Calculated properties

Calculations on the reaction C2H5* → H* + C2H4(g) (β-hydride elimination; the group's β H atom goes to a surface As atom that is bonded to its site) at a threefold atom at the trench's edge and the dimer atom that it bears (Ga-C2H5 and bare As) on otherwise clean GaAs(001)-β2(2×4) surface (slab model with a 2.55 nm² lateral cell) with transition-state theory on rev-vdW-DF2//r²SCAN+rVV10 (remark: not checked against measurements; the products lie above the transition state) yield a lg(k/s⁻¹) at 400 °C of 2.7, a lg(k/s⁻¹) at 550 °C of 4.6 and a lg(k/s⁻¹) at 700 °C of 5.9. Calculations on the reaction Cl* + H* → HCl(g) (recombinative desorption) at the two atoms of one dimer (Si-Cl and Si-H) on otherwise clean 2×1-reconstructed Si₀.₇₅Ge₀.₂₅(001) (slab model with a 2.41 nm² lateral cell) with transition-state theory on r²SCAN+rVV10 (remark: this method missed its lab check on barriers; a higher saddle may lie on the way; one random arrangement of the alloy; the products lie above the transition state; the saddle may be that of another motion; the surface rearranged as it relaxed) yield a lg(k/s⁻¹) at 400 °C of -4.6, a lg(k/s⁻¹) at 600 °C of -0.2, a lg(k/s⁻¹) at 800 °C of 2.6 and a lg(k/s⁻¹) at 1000 °C of 4.5. Calculations on the etch step (*O)2Si(CH3)2 + HF(g) + HF(g) → (*O)SiF(CH3)2 + *OH + HF(g) (HF breaking the Si-O back bond, with a second HF as the proton's relay) on a-SiO₂ with Si-CH₃ species at an areal density of 4.1 nm⁻² (Si site with initial bond lengths Si-O 1.64, 1.65 Å and Si-C 1.84, 1.85 Å, breaking the 1.65 Å bond, 1.45 nm² cell) with transition-state theory on RPBE//r²SCAN+rVV10 (remark: r2SCAN+rVV10 missed its lab check on barriers; may include the release of crowding strain; one patch of a glass that a learned potential made; one site of one small amorphous model) yield a log10(k/s⁻¹) for barrier crossing from the adsorbed state at 25 °C of -9.9, a log10(k/s⁻¹) for barrier crossing from the adsorbed state at 250 °C of -0.8 and a log10(k/s⁻¹) for barrier crossing from the adsorbed state at 600 °C of 4.0. Calculations on the reaction SiH2CH3* → SiH* + CH4(g) (elimination from an adsorbed fragment; the group's CH3 leaves with one of its own H atoms) at the two atoms of one dimer (Si-SiH2CH3 and Si-H) on otherwise H-covered Si(001)-2×1 (2.36 nm² cell) with transition-state theory on r²SCAN+rVV10 (remark: not checked against measurements) yield a lg(k/s⁻¹) at 400 °C of -6.9, a lg(k/s⁻¹) at 600 °C of -2.2, a lg(k/s⁻¹) at 800 °C of 0.7 and a lg(k/s⁻¹) at 1000 °C of 2.7. With transition-state theory on r²SCAN+rVV10, we obtain for the reaction Br* + H* → HBr(g) (recombinative desorption) at two bonded surface atoms (Ge-Br and Ge-H) on otherwise H-covered Ge(110) (1.36 nm² cell) (remark: this method missed its lab check on barriers; the products lie above the transition state) a lg(k/s⁻¹) at 300 °C of -4.1, a lg(k/s⁻¹) at 400 °C of -1.5 and a lg(k/s⁻¹) at 500 °C of 0.4. With transition-state theory on rev-vdW-DF2//r²SCAN+rVV10, we obtain for the reaction Si-H* + Hf(NMe2)4 → Si-Hf(NMe2)3* + HNMe2 (ligand exchange on a hydrogen-ended surface) on Si0.5Ge0.5(100)-(2×1), with one H on each dimer atom (1.22 nm² cell) (remark: not checked against measurements; a lower path may exist; one random arrangement of the alloy) a log10(k/s⁻¹) from the adsorbed state at 100 °C of 6.5, a log10(k/s⁻¹) from the adsorbed state at 200 °C of 7.9, a log10(k/s⁻¹) from the adsorbed state at 300 °C of 8.8 and a log10(k/s⁻¹) from the adsorbed state at 400 °C of 9.4. With transition-state theory on rev-vdW-DF2//r²SCAN+rVV10, we obtain for the reaction N (adatom) + Sb (top layer) → N (top layer) + Sb (adatom) (an adatom's exchange into the top layer) on clean GaSb(110) (1.58 nm² cell) (remark: not checked against measurements; other bonds change too) a lg(k/s⁻¹) at 400 °C of 9.4, a lg(k/s⁻¹) at 550 °C of 9.9 and a lg(k/s⁻¹) at 700 °C of 10.3. Calculations on the reaction O-Hf(C5H5)(NMe2)2* + O3 → O-Hf(NMe2)2(C5H5O3)* (oxidant's insertion; following O-H* + HfCp(NMe2)3 → O-Hf(C5H5)(NMe2)2* + HNMe2; the grafted Hf is bonded to two O of the surface) on hydroxylated m-HfO₂(1̄11) with 2.3 terminal and 2.3 bridging OH groups per nm² (slab model with a 1.31 nm² lateral cell) with transition-state theory on rev-vdW-DF2//r²SCAN+rVV10 (remark: not checked against measurements; a barrierless path may exist; one determinant describes ozone poorly) yield a log10(k/s⁻¹) from the adsorbed state at 300 °C of 9.4 and a log10(k/s⁻¹) from the adsorbed state at 400 °C of 9.7.